crystal; space group; system; theory; remark; result; observed
NbN; Fm-3m, #225; -; LDA; -; formation energy -1.43 eV/atom; NbN (phase not stated): formation enthalpy = -56.2 kcal/mol, or -1.22 eV/atom (298 K)
AlYO3; Imma, #74; +1.5% uniaxial strain along [001]; HSE06@PBE; -; calculated band gap 6.17 eV; -
pyrochlore Sn2Bi2O7; Fd-3m, #227; +3% biaxial strain in the (001) plane; GGA-PBEsol; -; "density 8.203 g/cm³; mean distance to the nearest neighbour 2.157 Å; shortest distance from Sn to its first shell of neighbours 2.086 Å; longest distance from Sn to its first shell of neighbours 2.113 Å; strain normal to the (001) plane -2.441 %"; -
InCa2PO2; I4/mmm, #139; -; GGA-PBEsol; -; volume 17.4 Å³/atom; -
SbBPAs; R3m; on the lattice of TlBPAs; GGA-PBEsol; -; "mean distance to the nearest neighbour 2.132 Å; mean distance from the Sb site to its 4 nearest neighbours 2.628 Å"; -
HfZrO4; P21/c; -; GGA-PBE; doubtful: it includes the strain energy of another functional's geometry; energy relative to the P21 structure 32.15 meV/atom; -
ordered CdS0.5Se0.5; P3m1, #156; +1.5% biaxial strain in the (11-20) plane; GGA-PBE; -; "energy relative to the unstrained cell 2.886 meV/atom; mean in-plane stress, positive in tension 1.097 GPa"; -
NbWCN; Pm, #6; -; GGA-PBE; -; volume 11.7 Å³/atom; -
ordered Bi2S1.5Te1.5; -; two-dimensional (2D) nanosheet, +1% uniaxial strain in its plane, at right angles to a shortest lattice vector; LDA; doubtful; electron affinity 4.61 eV; -
GaSe; -; sheet; MS2; -; hole mass (harmonic mean over directions) 3.211 m_e; -
K4SbVO6; P3, #143; -; GGA-PBE; doubtful; hole mass (harmonic mean over directions) 7.431 m_e; -
GeSc2SeTe3; Imm2, #44; -; LDA; -; volume 26.1 Å³/atom; -
GeC5Si2; Cm; +1% uniaxial strain along [100]; GGA-PBE; -; calculated smallest direct gap 1.680 eV; -
inverse perovskite InSc3N; -; -; PET-MAD-S 1.6 (machine-learned potential); -; lowest optical phonon at the zone centre (negative if imaginary) 150.1 cm⁻¹; -
In6TeSSe4; Cm, #8; -3.6% biaxial strain in the (001) plane, other dimensions held; PBE+D3(BJ); -; "mean distance to the nearest neighbour 2.649 Å; shortest distance from S to its first shell of neighbours 2.559 Å; longest distance from S to its first shell of neighbours 2.578 Å"; -
Sc2Ge2Te5; P-3m1; -; rev-vdW-DF2; -; "lattice constant a 4.169 Å; lattice constant c 17.06 Å; density 5.646 g/cm³; mean distance to the nearest neighbour 2.917 Å"; -